DFT results

β′-MoO3, Ag_{Mo} (site 1 of 2), sublattice concentration 1/8 by SOGGA11 → theoretical E_gap (HOMO-LUMO) 0.253 eV
tetragonal Ti2Te in I4/mmm by PBEsol+DMFT → maximum long-time d-shell magnetic moment in the paramagnetic phase 0.163 μB, highest instantaneous on-site magnetic moment of the d electrons 1.692 μB
tetragonal Au3Ag2 in P4/m, neutral Ag_{i}, 30-site supercell by DFT-r2SCAN → near-Fermi-level density of states (DOS, window half-width ≈ 0.4 eV) 0.250 states/eV per atom
orthorhombic NiSO4 in Cmcm, neutral Ni_{i}, 36-site supercell by M06-2X (remark: not the ground state; doubtful) → theoretical widest band gap in the vicinity of the Fermi level 4.516 eV, theoretical E_gap (HOMO-LUMO) 4.516 eV
triclinic Ti5Ni4P4 in P-1, neutral V_{Ti} (11-fold site), 26-site supercell by DFT-HSE06 → near-Fermi-level density of states (DOS, window half-width ≈ 0.4 eV) 0.475 states/eV per atom
monoclinic CoNi2Al4 in C2/m by DFT-PBEsol → average volume per atom 12.8 Å³ per atom
tetragonal Nb3Se2 in I4/mmm, two-dimensional (2D) nanosheet, 1-layer by DFT-r2SCAN → near-Fermi-level density of states (DOS, window half-width ≈ 0.2 eV) 0.341 states/eV per atom
monoclinic ZrNbVGe6 in P2 by SG4 → ΔEf -0.51 eV/atom
orthorhombic AgRh3Pt5 in Fmm2 by PET-OMat-S (machine-learned potential) → ΔEf 0.04 eV/atom
BaSr in P-3m1 by DFT-r2SCAN → average volume per atom 61.3 Å³ per atom
Ti2Cr in I4/mmm, (101) surface, 14.5 Å film by r2SCAN+rVV10 → near-Fermi-level density of states (DOS, window half-width ≈ 0.2 eV) 1.462 states/eV per atom
trigonal CaMgPt2Al2(10-10) in P-3m1, film 11.4 angstroms in thickness by DFT-r2SCAN → E_surf 1.69 J m-2
triclinic Hf2ZrTiSe8 in P1, neutral V_{Se} (site 8 of 8), 24-atom supercell, elemental reference states by PET-OMAD-S+D3(BJ) (machine-learned potential) → defect formation energy 3.39 eV
monoclinic BaLaAgS3 in P21/m, neutral S_{Ag}, 24-atom supercell, elemental reference states by r2SCAN+D3(BJ) → defect formation energy 1.19 eV
monoclinic Ga2B3N5 in Cm by DD-PBE0 → theoretical widest band gap in the vicinity of the Fermi level 4.447 eV, theoretical E_gap (HOMO-LUMO) 4.447 eV
hexagonal Ni2Cu3Al3 in P-62m, neutral C_{i}, 24-atom supercell, elemental reference states by MS-PBEl (remark: doubtful: it includes the strain energy of another functional's geometry) → defect formation energy 2.43 eV